When the second transition state in the aqueous oxidation of the Si-B bond of SiH2(OH)-BH3⁻ (a cluster model of boron-doped silicon) by H2SO5 (3 further explicit waters, etchant at 1 mol/L, its parts already together, multistep oxidation; at this point: Si-O forms and H transfer) is calculated with ωB97M-V/SMD//B3LYP-D4, the bond order (Wiberg) of the Si–B linkage to the departing fragment is 0.36, the IAO charge on the central Si atom is 1.24 e, the partial charge on the leaving boron from intrinsic atomic orbital analysis is -0.39 e and the WBI(Si–O, forming) is 0.29.